Simulation summary

- GaGeSe<sub>3</sub> (P-31m, #162), neutral selenium vacancy defect: r2SCAN+rVV10 change in net spin moment caused by a single vacancy 0.00 μ_B
- YHfZr<sub>2</sub>N<sub>4</sub> (Cmmm, #65), neutral nitrogen vacancy defect: r²SCAN change in net spin moment caused by a single vacancy 0.00 μ_B
- calcite-type scandium borate, neutral scandium vacancy defect: r²SCAN change in net spin moment caused by a single vacancy 3 μ_B
- InAsS<sub>4</sub> (I-4, #82), neutral sulfur vacancy defect: r²SCAN change in net spin moment caused by a single vacancy 0.00 μ_B